double perovskite Ba2YReO6 / r2SCAN / elastic shear modulus 69 GPa / Young's modulus of elasticity 180 GPa
defect chalcopyrite zinc gallium telluride / r²SCAN+rVV10 / elastic shear modulus 23 GPa / Young's modulus of elasticity 58 GPa
TbCuSb2 in P4/nmm / r2SCAN / elastic shear modulus 30 GPa / Young's modulus of elasticity 81 GPa
ordered Hg0.25Zn0.75Te in I-42m / r²SCAN+rVV10 / elastic shear modulus 22 GPa / Young's modulus of elasticity 56 GPa
ordered ZnSe0.25S0.75 in P-43m / r2SCAN / elastic shear modulus 34 GPa / Young's modulus of elasticity 89 GPa
FeZrSbO6 in P312 / r²SCAN+U / elastic shear modulus 104 GPa / Young's modulus of elasticity 266 GPa
Cd1 O4 Sc2 in Fd-3m / r2SCAN / elastic shear modulus 59 GPa / Young's modulus of elasticity 158 GPa
C1 La3 Tl1 in Pm-3m / r2SCAN / elastic shear modulus 39 GPa / Young's modulus of elasticity 96 GPa
Ca5(PO4)3 in P63/m / r2SCAN / elastic shear modulus 40 GPa / Young's modulus of elasticity 101 GPa
hafnium germanate in I41/amd / r2SCAN / elastic shear modulus 95 GPa / Young's modulus of elasticity 251 GPa
Mo1 Ru3 in P63/mmc / r2SCAN / elastic shear modulus 175 GPa / Young's modulus of elasticity 445 GPa
La1 Rh6 Si4 in P-6m2 / r2SCAN / elastic shear modulus 95 GPa / Young's modulus of elasticity 249 GPa
TiGeSi in Cmcm / r2SCAN / elastic shear modulus 93 GPa / Young's modulus of elasticity 223 GPa
O4 W1 Zr1 in P2/c / r²SCAN+U / elastic shear modulus 70 GPa / Young's modulus of elasticity 191 GPa
In4 S3 in Pnnm / r²SCAN+rVV10 / elastic shear modulus 20 GPa / Young's modulus of elasticity 50 GPa
Ca2 Li2 Sn3 in Cmcm / r2SCAN / elastic shear modulus 21 GPa / Young's modulus of elasticity 53 GPa